Computed values

LaYN2 (P4/mmm, tetragonal), (1,1) superlattice by DFT (PBEsol) -> calculated band gap 0.00 eV
MgMnW2O8 (P2, monoclinic), (1,1) superlattice by HSE06 hybrid DFT (remark: not the ground state) -> calculated band gap 3.24 eV
chalcopyrite AgAlS2 (I-42d) by DFT (PBEsol) -> calculated band gap 1.79 eV [experiment: band gap = 3.13 eV (chalcopyrite)]
ordered Zr0.5Ti0.5Co2 (F-43m, cubic) by WC -> calculated band gap 0.00 eV
Na2Sr2ZnHgBi2 (P-4m2), 3 + 3 superlattice by HSEsol -> calculated band gap 0.48 eV
Cs2Tl2NiPdSe4 (Pmn2_1, orthorhombic), (2,2) superlattice by r2SCAN+rVV10 -> calculated band gap 0.43 eV
ordered HgSe0.5S0.5 (P-4m2, tetragonal), (1,1) superlattice by r2SCAN meta-GGA -> calculated band gap 0.00 eV
Mo3WTe2S2Se4 (Pm), 4 + 4 superlattice by rev-vdW-DF2 (remark: doubtful: two programs disagree under rev-vdW-DF2) -> calculated band gap 0.45 eV